Calculated properties

According to B2GP-PLYP-D3(BJ)//ωB97X-D3(BJ), the gas-phase dissociative ionization e⁻ + Pd(OH)(hfac) → Pd(hfac)⁺ + OH + 2 e⁻ (hfac: hexafluoroacetylacetonato) (remark: not checked against measurements) has a minimum energy thermochemically required for the reaction at 0 K of 11.13 eV.
At the B2GP-PLYP-D3(BJ)//ωB97X-D3(BJ) level, the gas-phase dissociative ionization e⁻ + FeCpMe(CO)2 → FeCpMe(CO) + CO⁺ + 2 e⁻ (remark: not checked against measurements) shows a minimum energy thermochemically required for the reaction at 0 K of 16.17 eV.
At the ωB97M-V//ωB97X-D3(BJ) level, the gas-phase ion-pair formation e⁻ + CuF(hfac) → CuF⁺ + hfac⁻ + e⁻ (hfac: hexafluoroacetylacetonato) (remark: not checked against measurements) shows a minimum energy thermochemically required for the reaction at 0 K of 9.55 eV.
According to ωB97M-V//ωB97X-D3(BJ), the gas-phase dissociative ionization e⁻ + WCl5(NEt2) → WCl4(NEt2)⁺ + Cl + 2 e⁻ (remark: not checked against measurements) has a minimum energy thermochemically required for the reaction at 0 K of 9.76 eV.
According to ωB97M-V//ωB97X-D3(BJ), the gas-phase dissociative ionization e⁻ + CoCp(CO)(py) → CoCp(py) + CO⁺ + 2 e⁻ (py: pyridine) (remark: not checked against measurements; the double hybrid and the other functionals disagree; a ground state's spin is unsure) has a minimum energy thermochemically required for the reaction at 0 K of 15.23 eV.
At the r2SCAN-D4//ωB97X-D3(BJ) level, the gas-phase dissociative ionization e⁻ + Ga(OH)(Me-amd)2 → Ga(OH)(Me-amd)⁺ + Me-amd + 2 e⁻ (Me-amd: N,N'-dimethylacetamidinato) (remark: not checked against measurements) shows a minimum energy thermochemically required for the reaction at 0 K of 9.32 eV.
At the r2SCAN-D4//ωB97X-D3(BJ) level, the BCl₂⁻ channel of dissociative electron attachment to gaseous BCl₂(hmds), with loss of neutral hmds (hmds: bis(trimethylsilyl)amido) (remark: not checked against measurements) shows a minimum energy thermochemically required for the reaction at 0 K of 4.12 eV.
At the CCSD(T)//ωB97X-D3(BJ) level, the gas-phase dissociative ionization e⁻ + AlMe2(NHtBu) → AlMe2 + NHtBu⁺ (rearranged) + 2 e⁻ (remark: not checked against measurements) shows a minimum energy thermochemically required for the reaction at 0 K of 9.48 eV.
According to r2SCAN-D4//ωB97X-D3(BJ), the gas-phase dissociative electron attachment e⁻ + S(NHMe)(NEtMe) → S(NHMe) + NEtMe⁻ (remark: not checked against measurements) has a minimum energy thermochemically required for the reaction at 0 K of 1.32 eV.
At the r2SCAN-D4//ωB97X-D3(BJ) level, the gas-phase dissociative ionization e⁻ + Sc(iPr)Cl₂ → ScCl₂⁺ + iPr + 2 e⁻ (remark: not checked against measurements) shows a minimum energy thermochemically required for the reaction at 0 K of 9.56 eV.
According to r2SCAN-D4//ωB97X-D3(BJ), the gas-phase dissociative electron attachment e⁻ + Sc(NHMe)3 → Sc(NHMe)2⁻ + NHMe (remark: not checked against measurements) has a minimum energy thermochemically required for the reaction at 0 K of 3.30 eV.
According to ωB97M-V//ωB97X-D3(BJ), the gas-phase DI process e⁻ + YCl₂(NiPr₂) → 2e⁻ + YCl₂⁺ + NiPr₂ (remark: not checked against measurements) has a minimum energy thermochemically required for the reaction at 0 K of 10.53 eV.
At the CCSD(T)//ωB97X-D3(BJ) level, the gas-phase dissociative electron attachment e⁻ + TaCl4(NHMe) → TaCl3(NHMe)⁻ + Cl (remark: not checked against measurements; a ground state's spin is unsure) shows a minimum energy thermochemically required for the reaction at 0 K of 2.49 eV.
According to r2SCAN-D4//ωB97X-D3(BJ), the gas-phase dissociative electron attachment e⁻ + Pt(OH)(Me-amd) → Pt(Me-amd)⁻ (rearranged) + OH (Me-amd: N,N'-dimethylacetamidinato) (remark: not checked against measurements) has a minimum energy thermochemically required for the reaction at 0 K of 2.42 eV.
According to B2GP-PLYP-D3(BJ)//ωB97X-D3(BJ), the gas-phase ion-pair formation e⁻ + Ti(NH2)(NMe2) → Ti(NH2)⁻ + NMe2⁺ (rearranged) + e⁻ (remark: not checked against measurements; a structure keeps a stray imaginary mode) has a minimum energy thermochemically required for the reaction at 0 K of 8.67 eV.
At the ωB97M-V//ωB97X-D3(BJ) level, the gas-phase dissociative ionization e⁻ + WCl5(OSiMe3) → WCl5⁺ + OSiMe3 + 2 e⁻ (remark: not checked against measurements) shows a minimum energy thermochemically required for the reaction at 0 K of 12.18 eV.
At the CCSD(T)//ωB97X-D3(BJ) level, the gas-phase dipolar dissociation e⁻ + MoCl₅(SH) → MoCl₄(SH)⁺ (ion–neutral complex) + Cl⁻ + e⁻ (remark: not checked against measurements; some of this molecule's thresholds have a large triples correction) shows a minimum energy thermochemically required for the reaction at 0 K of 5.62 eV.
At the PBE0-D3(BJ)//ωB97X-D3(BJ) level, the Cl-loss channel forming SbCl(NiPr₂)⁻ in DEA to gaseous SbCl₂(NiPr₂) (remark: not checked against measurements) shows a minimum energy thermochemically required for the reaction at 0 K of 1.99 eV.
According to CCSD(T)//ωB97X-D3(BJ), the gas-phase dissociative electron attachment e⁻ + Hf(iPr)Cl3 → Hf(iPr)Cl2⁻ + Cl (remark: not checked against measurements) has a minimum energy thermochemically required for the reaction at 0 K of 4.28 eV.
According to ωB97M-V//ωB97X-D3(BJ), the gas-phase ion-pair formation e⁻ + Sc(NHMe)3 → Sc(NHMe)2⁺ + NHMe⁻ + e⁻ (remark: not checked against measurements) has a minimum energy thermochemically required for the reaction at 0 K of 9.07 eV.
According to CCSD(T)//ωB97X-D3(BJ), the gas-phase dissociative electron attachment e⁻ + TaEtCl3 → TaCl3 + C2H5⁻ (remark: not checked against measurements; a ground state's spin is unsure) has a minimum energy thermochemically required for the reaction at 0 K of 2.88 eV.
At the PBE0-D3(BJ)//ωB97X-D3(BJ) level, the gas-phase dissociative ionization e⁻ + YEt2(NH2) → YEt(NH2)⁺ (rearranged) + C2H5 + 2 e⁻ (remark: not checked against measurements) shows a minimum energy thermochemically required for the reaction at 0 K of 7.83 eV.
According to PBE0-D3(BJ)//ωB97X-D3(BJ), the gas-phase dissociative electron attachment e⁻ + SeCl(OtBu) → Se(OtBu) + Cl⁻ (remark: not checked against measurements) has a minimum energy thermochemically required for the reaction at 0 K of -0.85 eV.
At the ωB97M-V//ωB97X-D3(BJ) level, the gas-phase dissociative ionization e⁻ + Pt(C2Me2)(CO)2 → Pt(C2Me2)(CO)⁺ + CO + 2 e⁻ (C2Me2: 2-butyne) (remark: not checked against measurements; far from the other functionals) shows a minimum energy thermochemically required for the reaction at 0 K of 9.03 eV.